Within RPBE//r²SCAN+rVV10, the reaction MoCl5 → MoCl4* + Cl* on disordered RuO2/Ru(0001) with 3.8 OH nm⁻², a stand-in for ruthenium's native oxide (1.57 nm² supercell) (remark: r2SCAN+rVV10 missed its lab check on barriers; a lower path may exist; its electronic state is in doubt; one patch of a glass that a learned potential made; other bonds change too) is found to have an E_TS relative to the separated reactants of -0.30 eV.
monoclinic (P21/c) ZrO2 with Sc on 6.25% of the cation sites, compensating vacancies on 1.56% of the O sites and uncompensated vacancies on 1.56% of the O sites (stress-free, one quasi-random Zr30Sc2O62 cell) was studied in HSE06 on r²SCAN+rVV10 geometries (remark: not checked against measurements), where its highest occupied energy level vs. that of the polar Pca2_1 polymorph, aligned on the anions equals -0.09 eV and its ΔE_C relative to the polar Pca21 phase (aligned at the anions) equals -0.02 eV.